First-principles data

SevenNet-l3i5 (machine-learned potential) gives orthorhombic copper sesquioxide (Cu$_{2}$O$_{3}$) in Fdd2 (remark: without LO-TO splitting) a highest optical phonon frequency at Γ of 580 cm^-1.
GGA-PBEsol predicts that Pt replacing Ni (PtNi) in cubic WNi$_{3}$ in Pm$\bar{3}$n (16.7% Pt-doped) has a near-Fermi-level density of states (DOS, window half-width ≈ 0.4 eV) of 0.399 states/eV per atom.
HSEsol predicts that a (11$\bar{2}$0)-oriented surface of rhombohedral CsAcS$_{2}$ in R$\bar{3}$m (8.9 Å slab) has an ionization potential of 4.7 eV.
TM predicts that Ga replacing Cd (GaCd) (site 2 of 3) in monoclinic ordered Mg$_{0.25}$Cd$_{0.75}$Te in Cm (1/12 substitution) (remark: doubtful: the moment doesn't fit the electron count, so bands are partly filled on this k-mesh) has a total spin magnetic moment of the cell of 0.630 μ_B and a largest local spin magnetic moment μ$_{spin}$ of 0.150 μ_B.
HSE06+D3 predicts that an isolated sheet of monoclinic MgPb$_{2}$I$_{6}$ in C2/m (2-layer slab) has an energy of cleavage of 0.1 J m⁻².
HSE gives Ge replacing Te (GeTe) in zinc-blende ZnTe (1/16 substitution) a theoretical width of the largest electronic gap close to E$_{F}$ of 1.487 eV. Experiment gives undoped ZnTe (zinc blende, F-43m) a band gap of 2.25 eV.
WC gives a film with its surfaces parallel to the (010) planes of TiPt$_{2}$ (t ≈ 8 Å, outermost Pt atoms replaced with Ag) a vacuum work function of 3.9 eV.
GGA-PBEsol predicts that a neutral La vacancy (VLa) in hexagonal lanthanum tribromide in P6$_{3}$/m (24 atoms per supercell) has a total spin magnetic moment of the cell of 3 μ_B and a largest local spin magnetic moment μ$_{spin}$ of 0.269 μ_B.